[r2SCAN meta-GGA] LaPt₂Si₂ (space group Cmme, orthorhombic), substitutional In impurity at the Si site (5-fold site), 1 in 12: density of states within about 0.4 eV of the Fermi level = 0.436 states/eV per atom